First-principles data

Q: What does DD-RSH-CAM give for Rh on Si's site in β-Si3N4 (P63/m)?
A: The nearest-neighbor Rh-N distance (charge state -2) is 2.01 Å, the off-centre displacement of the Rh atom at charge -2 is 0.13 Å, the nearest-neighbor Rh-N distance (charge state -4) is 2.04 Å, the off-centre displacement of the Rh atom at charge -4 is 0.65 Å, the nearest-neighbor Rh-N distance (charge state -5) is 2.01 Å and the off-centre displacement of the Rh atom at charge -5 is 0.74 Å.